DFT results

[SCAN] ZnGa2Se4 [Fd-3m]: conduction-band effective mass = 0.06 m_e
[rVV10] C7H10NO5P [P-1]: conduction-band effective mass = 3.39 m_e
[MVS] RaCaScSbO6 [F-43m] (remark: doubtful): conduction-band effective mass = 0.58 m_e
[TASK] Kr [Fm-3m], at 6 GPa (remark: doubtful): conduction-band effective mass = 0.39 m_e [measured: Kr (solid, Fm-3m) at ambient pressure: electron mass 0.5 m_e (from Wannier series of methyl iodide impurity, impurity absorption spectra)]
[HSE06 hybrid DFT] scheelite-type YVO4, -4.5% uniaxial strain along [001], other dimensions held (remark: doubtful): conduction-band effective mass = 3.13 m_e
[r2SCAN meta-GGA] ZnInGaSe3Te [P1], P1 order with 67% unlike pairs: conduction-band effective mass = 0.16 m_e
[r2SCAN meta-GGA] Ga4Se3S [P63mc], +1.2% uniaxial strain along [1-100] (remark: doubtful): conduction-band effective mass = 0.18 m_e
[DFT (PBEsol)] BeCu2ZrS4 [I-42m]: conduction-band effective mass = 1.04 m_e
[TASK] La2OS2 [P4/nmm]: conduction-band effective mass = 0.51 m_e
[optB88-vdW] Cs2CdSnTeSe3 [Cm]: conduction-band effective mass = 0.26 m_e
[SCAN+rVV10] Mg8SSe7 [P3m1], -4.5% biaxial strain in the (0001) plane, other dimensions held: conduction-band effective mass = 0.23 m_e
[r2SCAN+D3(BJ)] SnO [Pmn2_1]: conduction-band effective mass = 0.35 m_e
[mTASK] Mg4SSe3 [Amm2], +3.6% biaxial strain in the (001) plane: conduction-band effective mass = 0.37 m_e
[WC] SnZn5S3TeSe2 [Cm]: conduction-band effective mass = 0.25 m_e
[r2SCAN meta-GGA] Pb3Ti2O5F4 [I4/mmm], at 4 GPa: conduction-band effective mass = 0.66 m_e
[DFT (PBEsol)] Mg6SnO8 [Fm-3m]: conduction-band effective mass = 0.34 m_e